crystal; case; functional; remark; ΔE vs. stoichiometric interface (ref. O2, 0 K, no correction) [eV per O added]
ferroelectric o-phase (Pca21) Hf0.5Zr0.5O2 (001) layer between two grounded Mo (110) contacts; 8 cation planes thick, ordered alloy, bcc Mo strained to fit the film, abrupt single-domain model, polarization counted from cubic fluorite, with 1 O added for each outermost cation at its top interface, polarized away from the top interface; PBEsol on r²SCAN+rVV10 geometries; "not checked against measurements; includes any change in the interface's reconstruction"; -3.76
a shorted capacitor of polar (Pca21) Hf0.5Zr0.5O2 (001) between Ti-ended TiN(111) electrodes; 8 cation planes thick, ordered alloy, rock-salt TiN strained to fit the film, abrupt single-domain model, polarization counted from cubic fluorite, with 1/2 O added for each outermost cation at its top interface, polarized away from the top interface; PBEsol with a finer k-mesh on r²SCAN+rVV10 geometries; "not checked against measurements; the film became distorted at an interface; the reference film became distorted at an interface; includes any change in the interface's reconstruction"; -5.35
a shorted capacitor of polar (Pca21) Hf0.5Zr0.5O2 (001) between W(110) electrodes; 8 cation planes thick, ordered alloy, bcc W strained to fit the film, abrupt single-domain model, polarization counted from cubic fluorite, with 1/2 O added for each outermost cation at its top interface, polarized toward the top interface; PBEsol on r²SCAN+rVV10 geometries; "not checked against measurements; includes any change in the interface's reconstruction"; -4.01